CaMgCu2Si2 in P-3m1
functional: r²SCAN
mean Bader charge on calcium atoms: 1.39 e
mean Bader charge on magnesium atoms: 1.63 e
mean Bader charge on copper atoms: -0.64 e
mean Bader charge on silicon atoms: -0.87 e

α-BaO8P2Sn
functional: r2SCAN shifted to the HSE06 gap
refractive index at 589 nm nearly parallel to a*: 1.65
refractive index for 589 nm light polarised parallel to the b-axis: 1.65
n (λ = 589 nm, E at 6° to c): 1.69

tetragonal Cd2Hg in No. 139
functional: r²SCAN
principal EFG component V_zz at the Cd site: -10.8 ×10²¹ V/m²
cadmium electric field gradient (EFG) asymmetry parameter: 0.00

orthorhombic BaBi2In2Sn in No. 26
functional: r2SCAN+rVV10
closest In–Bi contact distance: 3.01 Å
closest Sn–Bi contact distance: 3.10 Å
shortest In–In bond length: 3.49 Å
closest Ba–In contact distance: 3.54 Å

monoclinic CaFe5O7 in No. 11
functional: r2SCAN+U shifted to the HSE06 gap
RI (long-wavelength limit): 2.31
ε_inf: 5.33
index of refraction at 589 nm: 2.12
long-wavelength birefringence: 0.161
Δn(589 nm): 0.881
E_onset (direct absorption, α = 1/μm): 1.44 eV

triclinic Ca7Mn5O23SrTi3 in No. 1
functional: r2SCAN+U
single-crystal elastic constant C45: -0.3 GPa
single-crystal elastic constant C46: 4.6 GPa
single-crystal elastic constant C56: 0.3 GPa

CsLiB2Cl8 in R-3
functional: r2SCAN+rVV10
mean atoms-in-molecules (AIM) basin volume for Cs: 34.4 Å³
mean atoms-in-molecules (AIM) basin volume for Li: 3.9 Å³
mean atoms-in-molecules (AIM) basin volume for B: 2.5 Å³
mean atoms-in-molecules (AIM) basin volume for Cl: 29.4 Å³

orthorhombic AuCuZn5 in No. 74
functional: r²SCAN
DOS(E_F): 0.21 per eV per atom